Calculations on cubic Ta [Im-3m] (stretched along [221], otherwise unconstrained) with DFT-r2SCAN yield a dilatation at 15% applied strain in tension of 4.6 %, a dilatation at 17.5% applied strain in tension of 5.7 % and a dilatation at 20% applied strain in tension of 6.8 %.

With DFT-r2SCAN, we obtain for AlAs [F-43m] (in tension along [111], other stresses relaxed) a dilatation at 1% applied strain in tension of 0.6 %, a dilatation at 2.5% applied strain in tension of 1.6 %, a dilatation at 5% applied strain in tension of 3.2 %, a dilatation at 7.5% applied strain in tension of 5.0 %, a dilatation at 10% applied strain in tension of 6.9 % and a dilatation at 12.5% applied strain in tension of 8.9 %.

With DFT-r2SCAN, we obtain for cubic Si [Fd-3m] ([100] tensile test at a constant confining pressure of 8 GPa, other stresses relaxed, stress and strain measured from the hydrostatically compressed state) a dilatation at 1% applied strain in tension of 0.4 %, a dilatation at 2.5% applied strain in tension of 0.9 %, a dilatation at 5% applied strain in tension of 1.9 %, a dilatation at 7.5% applied strain in tension of 3.0 %, a dilatation at 10% applied strain in tension of 4.1 % and a dilatation at 12.5% applied strain in tension of 5.3 %.

With DFT-r2SCAN, we obtain for hexagonal SiC [P63mc] (4H polytype, [10-10] uniaxial compression, all other stress components zero) a relative volume change at 0.8% compressive strain of -0.6 %, a relative volume change at 2% compressive strain of -1.4 %, a relative volume change at 4% compressive strain of -2.8 %, a relative volume change at 6% compressive strain of -4.2 %, a relative volume change at 8% compressive strain of -5.5 % and a relative volume change at 10% compressive strain of -6.8 %.

Calculations on cubic Ag [Fm-3m] (fully relaxed (001)[100] shear deformation) with DFT-r2SCAN yield a relative volume change at 12.2% shear strain of 1.0 % and a relative volume change at 14% shear strain of 1.2 %.

Calculations on monoclinic HfO2 [P21/c] (monoclinic baddeleyite phase, a < b < c, β = 100°, [001] tension, all other stress components relaxed) with DFT-r2SCAN yield a dilatation at 7.8% applied strain in tension of 4.1 %.

Calculations on cubic MgO [Fm-3m] (stretched along [111], otherwise unconstrained) with DFT-r2SCAN (remark: past the first instability in r2SCAN) yield a dilatation at 17.5% applied strain in tension of 16.0 %, a dilatation at 20% applied strain in tension of 19.1 %, a dilatation at 22.5% applied strain in tension of 22.2 %, a dilatation at 25% applied strain in tension of 25.3 %, a dilatation at 27.5% applied strain in tension of 28.6 % and a dilatation at 30% applied strain in tension of 32.1 %.

With DFT-r2SCAN, we obtain for a periodically ordered alloy containing 1 Ga_Al per 4 Al lattice sites in AlN [P63mc] (wurtzite phase, neutral P3m1 Al3GaN4 cell with complete (0001) layers of Ga, sheared on the (10-10) plane in the [-12-10] direction, remaining stresses relaxed to zero) a relative volume change at 1.4% shear strain of 0.0 %, a relative volume change at 3.5% shear strain of 0.0 %, a relative volume change at 7% shear strain of -0.1 %, a relative volume change at 10.5% shear strain of -0.3 %, a relative volume change at 14% shear strain of -0.6 % and a relative volume change at 17.5% shear strain of -1.1 %.

Calculations on SiO2 [P3121] (α-quartz structure, in compression along [10-10], other stresses relaxed) with DFT-r2SCAN yield a relative volume change at 23% compressive strain of -14.6 % and a relative volume change at 24% compressive strain of -14.2 %.

With DFT-r2SCAN, we obtain for Mo [Im-3m] (in uniaxial strain normal to (110), lateral lattice held) a dilatation at 18% applied strain in tension of 18.0 %.

With DFT-r2SCAN, we obtain for orthorhombic TiSi2 [Fddd] (C54, lattice parameters b < a < c, under purely uniaxial tensile stress in the [101] direction) a dilatation at 15% applied strain in tension of 7.6 %, a dilatation at 15.7% applied strain in tension of 7.8 %, a dilatation at 16.2% applied strain in tension of 8.0 %, a dilatation at 16.9% applied strain in tension of 8.0 % and a dilatation at 17.5% applied strain in tension of 8.1 %.

With DFT-PBEsol, we obtain for hexagonal Co [P63/mmc] (under uniaxial compression along [10-10], all other stress components relaxed) a relative volume change at 0.8% compressive strain of -0.3 %, a relative volume change at 2% compressive strain of -0.8 %, a relative volume change at 4% compressive strain of -1.5 %, a relative volume change at 6% compressive strain of -2.0 %, a relative volume change at 8% compressive strain of -2.0 % and a relative volume change at 8.4% compressive strain of -2.0 %.